ZnCdCuO3 (P4mm) was studied in LDA, where its total magnetic moment per atom equals 0.00 μB per atom.
Within PBEsol, Pd3Pt3Fe2 (P4mm, tetragonal) (+0.8% biaxial strain parallel to (001)) is found to have a total magnetic moment per atom of 1.05 μB per atom.
CuVI2F (C2/m, monoclinic) (under 6 GPa pressure) was studied in r²SCAN, where its total magnetic moment per atom equals 0.00 μB per atom.
Within PBE, NiO (F-43m) (on the lattice of ZnO) is found to have a total magnetic moment per atom of 0.99 μB per atom.
Co4SnP (P-6m2) was studied in PBE, where its total magnetic moment per atom equals 0.24 μB per atom.
CrLaKO3 (C2, monoclinic) was studied in PBEsol, where its total magnetic moment per atom equals 0.00 μB per atom.
RuNbSr2O6 (I4/m, tetragonal) was studied in PBE, where its total magnetic moment per atom equals 0.10 μB per atom.
MnVAsSb (P3m1) was studied in r²SCAN, where its total magnetic moment per atom equals 1.11 μB per atom.
Within PBE, ReWCo2O8 (P2, monoclinic) is found to have a total magnetic moment per atom of 0.42 μB per atom.
Within optB88-vdW, Ca2OsO4 (Cmce) is found to have a total magnetic moment per atom of 0.12 μB per atom.
Within PBE, Fe7Ni (Cmmm, orthorhombic) (keeping the NiCu7 lattice) is found to have a total magnetic moment per atom of 2.33 μB per atom.
Within PBE, TiWV2O8 (Pm, monoclinic) (keeping the Nb2WTiO8 lattice) is found to have a total magnetic moment per atom of 0.29 μB per atom.
Within PBEsol, Mn2GaAl2Pb (P4mm) is found to have a total magnetic moment per atom of 0.68 μB per atom.
Within r²SCAN, ferberite (FeWO4) (P2/c) (spins ferromagnetic) is found to have a total magnetic moment per atom of 0.67 μB per atom.
Within HSE06, Co3Ni3Cd2N2 (Pmmm) is found to have a total magnetic moment per atom of 0.44 μB per atom.
Within PBE, CdMnSSe (P3m1) (spins alternating (10-11) planes) is found to have a total magnetic moment per atom of 0.00 μB per atom.
A sheet of FeGa2S4 was studied in PBEsol (remark: not the ground state), where its total magnetic moment per atom equals 0.53 μB per atom.
V2NbHfO8 (C2/m, monoclinic) (ferromagnetic configuration) was studied in MS2, where its total magnetic moment per atom equals 0.25 μB per atom.
Pd3Ni5 (Pm) (+2.4% biaxial strain in the (001) plane) was studied in PBEsol, where its total magnetic moment per atom equals 0.56 μB per atom.
CoFeF4 (Cmmm) was studied in PBEsol+U, where its total magnetic moment per atom equals 0.17 μB per atom.
VBiNa4O6 (C2/c, monoclinic) was studied in PBE+U, where its total magnetic moment per atom equals 0.00 μB per atom.
NiCuBaF7 (C2, monoclinic) was studied in r²SCAN, where its total magnetic moment per atom equals 0.00 μB per atom.
Within PW91, a sheet of Ge2MoCrTe6 (+1% uniaxial strain in its plane, at right angles to a shortest lattice vector) is found to have a total magnetic moment per atom of 0.60 μB per atom.
Co4NbTa (P-6m2, hexagonal) (+2% biaxial strain parallel to (0001)) was studied in PBEsol, where its total magnetic moment per atom equals 0.31 μB per atom.
Within optB88-vdW, TiCrCN (R3m, rhombohedral) (-2% biaxial strain parallel to (0001)) (remark: doubtful) is found to have a total magnetic moment per atom of 0.32 μB per atom.
Within PBE+U, BiNi2Li2O6 (C222_1, orthorhombic) is found to have a total magnetic moment per atom of 0.27 μB per atom.
Co9Cu5 (P3m1) was studied in r²SCAN, where its total magnetic moment per atom equals 1.14 μB per atom.
CoAg2P2O7 (C2/c, monoclinic) was studied in r²SCAN, where its total magnetic moment per atom equals 0.00 μB per atom.
Co2Ag3Al (P2/m) (on the lattice of Co2Ag3Cu) was studied in PBEsol, where its total magnetic moment per atom equals 0.46 μB per atom.
Within r²SCAN, AgNi (R-3m, rhombohedral) is found to have a total magnetic moment per atom of 0.27 μB per atom.
CoMoSi (F-43m, cubic) was studied in PBEsol, where its total magnetic moment per atom equals 0.17 μB per atom.
Within PBE, NiFeBa2O6 (P4/mmm, tetragonal) is found to have a total magnetic moment per atom of 0.52 μB per atom.